Calculated properties

- amorphous-phase InGaZnO4, H atom (of a hydroxyl; nearest O at 0.982 and 1.90 Å; its O has Ga at 1.90 Å (which has 4 O), In at 2.32 Å (6 O)) at interstitial H (charge -1; as a hydroxyl; nearest metals Ga at 2.4 Å, Zn at 2.6 Å, In at 2.8 Å, Ga at 3.1 Å and Zn at 3.3 Å): HSE06 on r²SCAN geometries (remark: such values missed their lab check, which had only other elements; a learned potential made the glass; metals trap two of the electrons, and in HSE06 such forms are almost never as stable as charge +1; includes a lasting rearrangement of the glass) quadrupole coupling C_Q of ²H 0.243 MHz, field-gradient asymmetry η 0.10
- dissociation of adsorbed N2H4 into 2 adsorbed NH2 on Mo(110) at a Cp precoverage of 1.7 nm⁻², slab area 1.75 × 10⁻¹⁴ cm² per cell: r²SCAN+rVV10//rev-vdW-DF2 (remark: the same calculation in rev-vdW-DF2 missed its lab check on clean surfaces' barriers) activation barrier from the adsorbed reactant 0.33 eV, reverse activation barrier from the separately adsorbed products 3.28 eV
- hexagonal ruthenium (Ru) (P6_3/mmc), interstitial Ru at the prismatic ⟨a⟩ edge dislocation, slip vector 1/3⟨11-20⟩, slip plane (1-100), dislocation line parallel to [0001], linear defect density 1 per 8.5 Å: PBEsol distance of its best site from the core's centre 1.7 Å, excess Voronoi volume of its best site in the clean core 10.8 %
- amorphous SiO2 with 4.1 OH per nm², etch step (*O)SiCl3 + HCl(g) + H2O(g) → *OH + H2O(g) + SiCl4(g) (HCl breaking the last Si-O back bond, with H2O as the proton's relay; once the site has reacted with 2 HCl), at the Si that starts bonded to O at 1.61, Cl at 2.01, Cl at 2.03 and Cl at 2.04 Å, whose 1.61 Å bond breaks, 1.45 nm² cell: RPBE//r²SCAN+rVV10 (remark: r2SCAN+rVV10 missed its lab check on barriers; a proton is already shared or passed in the adsorbed state; one patch of a glass that a learned potential made; one site of one small amorphous model; the surface is metastable, as it has a lower form) activation barrier (from the adsorbed state) 1.65 eV, overall barrier (largest rise from any state to a later one, desorption included) 1.69 eV
- otherwise H-terminated Si(001)-(2×1), reaction SiHCl3(g) → SiHCl2* + Cl* (dissociative adsorption) at the two atoms of one dimer (bare Si and bare Si), slab model with a 2.36 nm² lateral cell: transition-state theory on RPBE//r²SCAN+rVV10 (remark: r2SCAN+rVV10 missed its lab check on barriers) log10 of the rate of crossing the barrier in s⁻¹ (from the gas at 1 Torr, per free site, 400 °C) -2.6, log10 of the rate of crossing the barrier in s⁻¹ (from the gas at 1 Torr, per free site, 600 °C) -1.7, log10 of the rate of crossing the barrier in s⁻¹ (from the gas at 1 Torr, per free site, 800 °C) -1.1, log10 of the rate of crossing the barrier in s⁻¹ (from the gas at 1 Torr, per free site, 1000 °C) -0.6
- monoclinic HfO2 (P21/c), Nb on Hf's site next to interstitial N, charge +4, C1 symmetry: PBEsol at r²SCAN's lattice mean distance from N to 3 O neighbours (for the defect's N) 1.419 Å
- α-alumina, Hf dopant on an Al site (HfAl), [defect] = 1×10²⁰ cm⁻³, q = +1, ignoring scattering from mobile carriers: r²SCAN + T-matrix and Boltzmann transport (remark: this method missed its lab check on dopants that give free carriers) mean phonon-defect scattering rate from the mass change alone (2 THz) 3.8 ns⁻¹, mean phonon-defect scattering rate from the mass change alone (3 THz) 57 ns⁻¹, mean phonon-defect scattering rate from the mass change alone (4 THz) 550 ns⁻¹, mean phonon-defect scattering rate from the mass change alone (6 THz) 90 ns⁻¹, mean phonon-defect scattering rate from the mass change alone (8 THz) 71 ns⁻¹, mean phonon-defect scattering rate from the mass change alone (12 THz) 43 ns⁻¹